(101) surface of α-cristobalite SiO2 with 4.9 Q³ silanols per nm², reaction O-AlMe2* + Me2NNH2 → O-AlMe(NHNMe2)* + CH4 (co-reactant's ligand exchange; following O-H* + AlMe3 → O-AlMe2* + CH4; the grafted Al is bonded to one O and one OH of the surface), A_cell = 1.63 nm² by r²SCAN+rVV10 => lower bound on the transition state's imaginary frequency 849 cm-1
H-terminated Si(110) (one H per surface Si atom), etch step (*Si)(*SiH)2Si• + CF3I(g) → (*Si)(*SiH)2SiI + CF3(g) (the dangling bond taking I from CF3I), A_cell = 1.25 nm² by r²SCAN+rVV10 (remark: the saddle may be that of another motion; so low a frequency is only rough) => lower bound on the transition state's imaginary frequency 18 cm-1
non-crystalline Si3N4 with areal densities of 4.3 fluorine atoms/nm² and 4.3 NH groups/nm², etch step (*N)SiF3 + CF4(g) → *N(CF3) + SiF4(g) (CF4 breaking the last Si-N back bond; once the site has reacted with 2 HF), reaction site: Si, initial bonds to F: 1.57, 1.58 and 1.58 Å, to N: 1.67 Å, bond broken: 1.67 Å, cell area: 1.16 nm² by r²SCAN+rVV10 (remark: a structure isn't fully relaxed; one patch of a glass that a learned potential made; one site of one small amorphous model; the surface is metastable, as it has a lower form; so low a frequency is only rough) => lower bound on the transition state's imaginary frequency 172 cm-1
amorphous Ta2O5 with 4.7 OH per nm², etch step *Ta + *OH + HF(g) + NH3(g) → *Ta-F + H2O(g) + NH3(g) (HF turning OH into H2O, with NH3 as the proton's relay), at a site with one Ta that starts bonded to O at 1.88, O at 1.89, O at 1.90, O at 1.91 and O at 2.05 Å, 1.27 nm² cell by r²SCAN+rVV10 (remark: one patch of a glass that a learned potential made; the saddle covers only a later part of the step; the surface is metastable, as it has a lower form) => lower bound on the transition state's imaginary frequency 266 cm-1
Si0.5Ge0.5(100)-(2×1), with one H on each dimer atom, etch step (*Ge)(*Si)(*SiH)Ge(OH) + H2O(g) → (*Ge)(*Si)Ge(OH)2 + *SiH2 (H2O breaking the Ge-Si dimer bond), at the Ge that starts bonded to O at 1.81, Si at 2.40, Si at 2.48 and Ge at 2.45 Å, whose 2.48 Å bond breaks, 1.22 nm² cell by r²SCAN+rVV10 (remark: one random arrangement of the alloy; so low a frequency is only rough) => lower bound on the transition state's imaginary frequency 144 cm-1